Simulation summary

HSE06 hybrid DFT run on monoclinic HfO2, oxygen-site carbon (C_{O}), O site surrounded by 3 Hf atoms averaging 2.08 Å away, m_tot(q = +4) = 0 μB, m_tot(q = +3) = 1 μB, q = +3 not in its ground-state configuration (remark: it has rearranged away from the named sites; such values missed their lab check) finished: emission width at 0 K (electron capture at charge +4) = 0.48 eV
HSE06 hybrid DFT run on Si, interstitial nitrogen (N_{i}), net spin moment: 0 μB for charge +1, 1 μB for charge 0 (remark: such values missed their lab check) finished: emission width at 0 K (electron capture at charge +1) = 0.03 eV, emission width at 0 K (hole capture at charge 0) = 0.13 eV
DD-r2SCAN run on 4H-SiC, interstitial nitrogen (N_{i}), M_tot = 1 μ_B at q = 0, M_tot = 0 μ_B at q = -1, metastable state at q = -1 (remark: such values missed their lab check) finished: emission width at 0 K (hole capture at charge -1) = 0.53 eV
HSE06 hybrid DFT run on beta-Si3N4 (space group P63/m, hexagonal), silicon-site arsenic (As_{Si}), net spin moment: 1 μB for charge -2, 0 μB for charge -3 (remark: it has rearranged away from the named sites; one charge is never the lowest (negative U); such values missed their lab check) finished: emission width at 0 K (hole capture at charge -3) = 0.57 eV
HSE06 hybrid DFT run on α-quartz SiO2, silicon-site palladium (Pd_{Si}), M_tot = 1 μ_B at q = -1, M_tot = 0 μ_B at q = -2, metastable state at q = -1 (remark: a lower state was found; such values missed their lab check) finished: emission width at 0 K (electron capture at charge -1) = 0.56 eV, emission width at 0 K (hole capture at charge -2) = 0.58 eV
HISS run on GaN, nitrogen-on-gallium antisite (N_{Ga}), net spin moment: 1 μB for charge +3, 0 μB for charge +2 (remark: such values missed their lab check) finished: emission width at 0 K (electron capture at charge +3) = 0.45 eV